Calculated properties

- CaIrO3-type magnesium metasilicate, Se_Mg, 16.7% Se: HSE06 hybrid DFT a 2.621 Å, lattice parameter b 9.625 Å, c-axis length 7.501 Å, average distance from the dopant site to its 8 nearest neighbors 2.492 Å, per-atom volume change ΔV/V0 16.98 %
- Fe3GaAl2 (P4/mmm): GGA-PBEsol a 2.850 Å, c-axis length 8.525 Å, crystal density 6.981 g/cm^3, avg. NN distance rNN 2.457 Å, shortest interatomic contact 2.457 Å
- rhombohedral Cr3GaTiSe8 (R3m): r2SCAN meta-GGA a 7.410 Å, c-axis length 17.92 Å
- rhombohedral Ti2Mo5 (R-3m): r2SCAN meta-GGA a 4.438 Å, c-axis length 19.23 Å, crystal density 8.740 g/cm^3, avg. NN distance rNN 2.679 Å, shortest interatomic contact 2.659 Å
- tetragonal Y5Ru4Ni (P4/mmm): r2SCAN meta-GGA a 3.397 Å, c-axis length 16.85 Å, crystal density 7.750 g/cm^3, avg. NN distance rNN 2.920 Å, shortest interatomic contact 2.893 Å
- rhombohedral KTlO2 (R-3m), In_Tl, 1 in 13: r2SCAN meta-GGA a 3.438 Å, c-axis length 18.31 Å, average distance from the dopant site to its 6 nearest neighbors 2.235 Å, per-atom volume change ΔV/V0 -0.611 %
- tetragonal Hf3Se2 (I4/mmm): r2SCAN+D3(BJ) a 3.537 Å, c-axis length 16.77 Å, crystal density 10.98 g/cm^3, avg. NN distance rNN 2.737 Å, mean interlayer d-spacing 8.385 Å
- tetragonal Ba2LaAu (P4mm): r2SCAN meta-GGA a 3.980 Å, c-axis length 10.82 Å